According to r²SCAN+rVV10, the (0 1 0) surface of triclinic In$_2$SiS$_3$ (P-1) has an ionization potential of 4.97 eV.
According to r²SCAN, the (11-20) surface of trigonal LiPb$_3$SiSe$_4$Br$_3$ (P3m1) has an ionization potential of 5.80 eV.